Computed values

| Formula | Case | Functional | Remark | Result |
|---|---|---|---|---|
| exchange equilibrium [MoO3(C2H4NO2)(OH)]^2- + C2H5NO2 <=> [MoO3(C2H4NO2)2]^2- + H2O in aqueous medium | ligand, in any protonation state: glycinate | DLPNO-CCSD(T)/CBS//B3LYP-D4 plus ωB97M-V/SMD solvation with no outer waters | not checked against measurements, and ωB97M-V/SMD's mean absolute error on binding constants is 8.1 log units | common logarithm of the reaction equilibrium constant at 25 °C 6.2 |
| aqueous equilibrium [VO2F2]⁻ + HF + H2O ⇌ [VOF3(OH)(H2O)]⁻ | - | LC-ωPBE-D3(BJ)/SMD//B3LYP-D4 with no outer waters | not checked against measurements, and ωB97M-V/SMD's mean absolute error on binding constants is 8.1 log units | common logarithm of the reaction equilibrium constant at 25 °C -2.8 |
| ligand substitution in aqueous medium ([Zr(C3H2O4)(OH)2(H2O)4] + C3H4O4 ⇄ [Zr(C3H2O4)2(H2O)4] + 2 H2O) | ligand, in any protonation state: malonate | ωB97M-V/SMD//B3LYP-D4 with 12 explicit outer waters | not checked against measurements, and ωB97M-V/SMD's mean absolute error on binding constants is 1.8 log units | common logarithm of the reaction equilibrium constant at 25 °C 8.1; standard-state reaction Gibbs free energy (25 °C) -46.1 kJ/mol |
| ligand substitution in aqueous medium ([WO2(OH)2(H2O)2] + C2H5NO2 ⇄ [WO2(C2H4NO2)(OH)(H2O)] + 2 H2O) | ligand, in any protonation state: glycinate | LC-ωPBE-D3(BJ)/SMD//B3LYP-D4 with no outer waters | not checked against measurements, and ωB97M-V/SMD's mean absolute error on binding constants is 8.1 log units | common logarithm of the reaction equilibrium constant at 25 °C 5.1 |
| ligand substitution in aqueous medium ([As(OH)3] + C4H6O6 ⇄ [As(C4H4O6)(OH)] + 2 H2O) | ligand, in any protonation state: L-tartrate | LC-ωPBE-D3(BJ)/SMD//B3LYP-D4 with no outer waters | not checked against measurements, and ωB97M-V/SMD's mean absolute error on binding constants is 8.1 log units | common logarithm of the reaction equilibrium constant at 25 °C 1.5 |
| ligand substitution in aqueous medium ([TaO(OH)3(H2O)2] + C4H6O6 ⇄ [Ta(C4H4O6)(OH)3(H2O)] + 2 H2O) | ligand, in any protonation state: L-tartrate | PBE0-D3(BJ)/SMD//B3LYP-D4 with no outer waters | not checked against measurements, and ωB97M-V/SMD's mean absolute error on binding constants is 8.1 log units | common logarithm of the reaction equilibrium constant at 25 °C 12.9 |
| the aqueous equilibrium [MoO2(OH)2(H2O)] + C4H6O6 ⇌ [MoO2(C4H5O6)(OH)(H2O)] + H2O | ligand, in any protonation state: L-tartrate | r²SCAN-D4/SMD//B3LYP-D4 with 12 explicit outer waters | not checked against measurements, and ωB97M-V/SMD's mean absolute error on binding constants is 1.8 log units | common logarithm of the reaction equilibrium constant at 25 °C 6.5 |
| the aqueous equilibrium [VO2(H2O)4]⁺ + C2H2O4 ⇌ [VO(C2HO4)(OH)(H2O)2]⁺ + 2 H2O | ligand, in any protonation state: oxalate | PBE0-D3(BJ)/SMD//B3LYP-D4 with 12 explicit outer waters | not checked against measurements, and ωB97M-V/SMD's mean absolute error on binding constants is 1.8 log units; a species often fell apart among outer waters | common logarithm of the reaction equilibrium constant at 25 °C -0.7 |
| formation of [Zr(O2)2(H2O)4] from [Zr(O2)(OH)2(H2O)2] and H2O2 in aqueous solution | ligand, in any protonation state: peroxide | PBE0-D3(BJ)/SMD//B3LYP-D4 with no outer waters | not checked against measurements, and ωB97M-V/SMD's mean absolute error on binding constants is 8.1 log units | common logarithm of the reaction equilibrium constant at 25 °C -0.3 |
| aqueous ligand substitution [SnF2(OH)2(H2O)2] + HF → [SnF3(OH)(H2O)2] + H2O | - | r²SCAN-D4/SMD//B3LYP-D4 with no outer waters | not checked against measurements, and ωB97M-V/SMD's mean absolute error on binding constants is 8.1 log units | common logarithm of the reaction equilibrium constant at 25 °C 6.5 |
| aqueous ligand substitution [Si(OH)4] + C3H4O4 → [Si(C3H3O4)(OH)3] + H2O | ligand, in any protonation state: malonate | r²SCAN-D4/SMD//B3LYP-D4 with no outer waters | not checked against measurements, and ωB97M-V/SMD's mean absolute error on binding constants is 8.1 log units | common logarithm of the reaction equilibrium constant at 25 °C -4.4 |
| formation of [Hf(NO2)(OH)3(H2O)3] from [Hf(OH)4(H2O)2] and HNO2 in aqueous solution | ligand, in any protonation state: nitrite | r²SCAN-D4/SMD//B3LYP-D4 with 12 explicit outer waters | not checked against measurements, and ωB97M-V/SMD's mean absolute error on binding constants is 1.8 log units | common logarithm of the reaction equilibrium constant at 25 °C 1.9 |
| formation of [Sb(HO2)2(OH)4]⁻ and H2O from [Sb(HO2)(OH)5]⁻ and H2O2 in aqueous media | ligand, in any protonation state: peroxide | ωB97M-V/SMD//B3LYP-D4 with 12 explicit outer waters | not checked against measurements, and ωB97M-V/SMD's mean absolute error on binding constants is 1.8 log units | common logarithm of the reaction equilibrium constant at 25 °C 0.0; standard-state reaction Gibbs free energy (25 °C) -0.2 kJ/mol |
| aqueous equilibrium [WO3(OH)]⁻ + C6H6O2 ⇌ [WO2(C6H4O2)(OH)(H2O)]⁻ | ligand, in any protonation state: catecholate | PBE0-D3(BJ)/SMD//B3LYP-D4 with no outer waters | not checked against measurements, and ωB97M-V/SMD's mean absolute error on binding constants is 8.1 log units | common logarithm of the reaction equilibrium constant at 25 °C 3.0 |
| aqueous equilibrium [Hf(OH)2(H2O)6]²⁺ + HSO4⁻ + H⁺ ⇌ [Hf(SO4)(H2O)7]²⁺ + H2O | ligand, in any protonation state: sulfate | r²SCAN-D4/SMD//B3LYP-D4 with no outer waters and a literature proton hydration energy | not checked against measurements, and ωB97M-V/SMD's mean absolute error on binding constants is 8.1 log units | common logarithm of the reaction equilibrium constant at 25 °C 4.1 |
| formation of [GeF2(OH)3]⁻ and H2O from [GeF(OH)4]⁻ and HF in aqueous media | - | ωB97M-V/SMD//B3LYP-D4 with 12 explicit outer waters plus a DLPNO-CCSD(T) correction found without them | not checked against measurements, and ωB97M-V/SMD's mean absolute error on binding constants is 1.8 log units | common logarithm of the reaction equilibrium constant at 25 °C 4.7 |
| aqueous ligand substitution [Hf(OH)4(H2O)2] + C2H5NO2 → [Hf(C2H4NO2)(OH)3(H2O)2] + H2O | ligand, in any protonation state: acetohydroxamate | PBE0-D3(BJ)/SMD//B3LYP-D4 with 12 explicit outer waters | not checked against measurements, and ωB97M-V/SMD's mean absolute error on binding constants is 1.8 log units | common logarithm of the reaction equilibrium constant at 25 °C 7.4 |
| conversion of [Hf(OH)2(H2O)6]²⁺ to [HfF(OH)(H2O)5]²⁺ in water with uptake of one HF and loss of 2 H2O | - | r²SCAN-D4/SMD//B3LYP-D4 with 12 explicit outer waters | not checked against measurements, and ωB97M-V/SMD's mean absolute error on binding constants is 1.8 log units | common logarithm of the reaction equilibrium constant at 25 °C 8.7 |
| ligand substitution in aqueous medium ([Zr(OH)4(H2O)2] + H2O2 ⇄ [Zr(O2)(OH)2(H2O)2] + 2 H2O) | ligand, in any protonation state: peroxide | PBE0-D3(BJ)/SMD//B3LYP-D4 with 12 explicit outer waters | not checked against measurements, and ωB97M-V/SMD's mean absolute error on binding constants is 1.8 log units | common logarithm of the reaction equilibrium constant at 25 °C 3.3 |
| formation of [AsO2(C2H3O2)(OH)]⁻ and H2O from [AsO2(OH)2]⁻ and C2H4O2 in aqueous media | ligand, in any protonation state: acetate | ωB97M-V/SMD//B3LYP-D4 with 12 explicit outer waters | not checked against measurements, and ωB97M-V/SMD's mean absolute error on binding constants is 1.8 log units; a species may have a lower form | common logarithm of the reaction equilibrium constant at 25 °C -4.3; standard-state reaction Gibbs free energy (25 °C) 24.3 kJ/mol |
| the aqueous equilibrium [SiO2(OH)2]²⁻ + C6H8O7 ⇌ [Si(C6H5O7)(OH)3]²⁻ + H2O | ligand, in any protonation state: citrate | PBE0-D3(BJ)/SMD//B3LYP-D4 with no outer waters | not checked against measurements, and ωB97M-V/SMD's mean absolute error on binding constants is 8.1 log units | common logarithm of the reaction equilibrium constant at 25 °C 29.0 |
| ligand substitution in aqueous medium ([Ti(OH)4(H2O)2] + C4H4O4 ⇄ [TiO(C4H2O4)(H2O)3] + 2 H2O) | ligand, in any protonation state: maleate | ωB97M-V/SMD//B3LYP-D4 with 12 explicit outer waters plus a DLPNO-CCSD(T) correction found without them | not checked against measurements, and ωB97M-V/SMD's mean absolute error on binding constants is 1.8 log units | common logarithm of the reaction equilibrium constant at 25 °C 14.3 |
| the aqueous equilibrium [Hf(OH)6]²⁻ + C6H6O2 ⇌ [Hf(C6H4O2)(OH)4]²⁻ + 2 H2O | ligand, in any protonation state: catecholate | r²SCAN-D4/SMD//B3LYP-D4 with no outer waters | not checked against measurements, and ωB97M-V/SMD's mean absolute error on binding constants is 8.1 log units | common logarithm of the reaction equilibrium constant at 25 °C 12.3 |
| the aqueous equilibrium [Ti(OH)4(H2O)2] + C2H5NO2 ⇌ [Ti(C2H4NO2)(OH)3(H2O)] + 2 H2O | ligand, in any protonation state: glycinate | PBE0-D3(BJ)/SMD//B3LYP-D4 with no outer waters | not checked against measurements, and ωB97M-V/SMD's mean absolute error on binding constants is 8.1 log units | common logarithm of the reaction equilibrium constant at 25 °C 9.2 |
| aqueous equilibrium [TaO(OH)3(H2O)2] + H3P2O7⁻ + H⁺ ⇌ [Ta(H2P2O7)(OH)3(H2O)] + 2 H2O | ligand, in any protonation state: pyrophosphate | ωB97M-V/C-PCM//B3LYP-D4 with no outer waters and a literature proton hydration energy | not checked against measurements, and ωB97M-V/SMD's mean absolute error on binding constants is 8.1 log units | common logarithm of the reaction equilibrium constant at 25 °C 17.6 |
| aqueous equilibrium [WO3(OH)]⁻ + HF + H2O ⇌ [WO2F(OH)2(H2O)]⁻ | - | r²SCAN-D4/SMD//B3LYP-D4 with 12 explicit outer waters | not checked against measurements, and ωB97M-V/SMD's mean absolute error on binding constants is 1.8 log units | common logarithm of the reaction equilibrium constant at 25 °C 5.8 |
| ligand substitution in aqueous medium ([NbO(OH)3(H2O)2] + C2H4O2 ⇄ [NbO(C2H3O2)(OH)2(H2O)] + 2 H2O) | ligand, in any protonation state: acetate | LC-ωPBE-D3(BJ)/SMD//B3LYP-D4 with no outer waters | not checked against measurements, and ωB97M-V/SMD's mean absolute error on binding constants is 8.1 log units | common logarithm of the reaction equilibrium constant at 25 °C 3.8 |
| aqueous ligand substitution [MoF3(OH)(H2O)2] + HF → [MoF4(H2O)2] + H2O | - | PBE0-D3(BJ)/SMD//B3LYP-D4 with no outer waters | not checked against measurements, and ωB97M-V/SMD's mean absolute error on binding constants is 8.1 log units; a structure keeps a stray imaginary mode | common logarithm of the reaction equilibrium constant at 25 °C 3.7 |
| [WO4]2- + C2H2O4 = [WO2(C2O4)(OH)2]2- (aqueous) | ligand, in any protonation state: oxalate | ωB97M-V/SMD//B3LYP-D4 with no outer waters | not checked against measurements, and ωB97M-V/SMD's mean absolute error on binding constants is 8.1 log units | common logarithm of the reaction equilibrium constant at 25 °C 15.9; standard-state reaction Gibbs free energy (25 °C) -90.7 kJ/mol |
| aqueous ligand substitution [MoO2(C3H3O4)(OH)(H2O)] + C3H4O4 → [MoO2(C3H3O4)2(H2O)] + H2O | ligand, in any protonation state: malonate | LC-ωPBE-D3(BJ)/SMD//B3LYP-D4 with no outer waters | not checked against measurements, and ωB97M-V/SMD's mean absolute error on binding constants is 8.1 log units | common logarithm of the reaction equilibrium constant at 25 °C -1.3 |
| the aqueous equilibrium [SiO(OH)3]⁻ + C7H6O3 ⇌ [Si(C7H4O3)(OH)3]⁻ + H2O | ligand, in any protonation state: salicylate | DLPNO-CCSD(T)/CBS//B3LYP-D4 plus ωB97M-V/SMD solvation with no outer waters | not checked against measurements, and ωB97M-V/SMD's mean absolute error on binding constants is 8.1 log units | common logarithm of the reaction equilibrium constant at 25 °C 5.6 |
| aqueous ligand substitution [Hf(HPO4)(OH)2(H2O)3] + H3PO4 → [Hf(HPO4)(H2PO4)(OH)(H2O)3] + H2O | ligand, in any protonation state: phosphate | PBE0-D3(BJ)/SMD//B3LYP-D4 with 12 explicit outer waters | not checked against measurements, and ωB97M-V/SMD's mean absolute error on binding constants is 1.8 log units | common logarithm of the reaction equilibrium constant at 25 °C 4.5 |